First-principles data

- β-Si₃N₄(0001) (OH: 6.0 nm⁻², NH: 6.0 nm⁻²), etch step (*N)2(*NH)SiF + HCl(g) → (*N)(*NH)SiClF + *NH (HCl breaking the Si-N back bond (to *N)), simulation box with 1.50 nm² in-plane area: HSE06-D3(BJ)//r2SCAN+rVV10 with a CCSD(T) cluster correction (remark: not checked against measurements; the surface is metastable, as it has a lower form) initial-state adsorption energy Ead (negative for binding) -0.35 eV
- SiHCl₃/a-Al₂O₃ (7.2 F nm⁻²), associative (non-dissociative) adsorption at 0.90 nm⁻²: rev-vdW-DF2//r2SCAN+rVV10 (remark: not checked against measurements; one small patch, and a learned potential made the glass; the surface is metastable, as it has a lower form; at best metastable, as a reacted form is lower in r2SCAN+rVV10) adsorption energy (negative if bound) -0.61 eV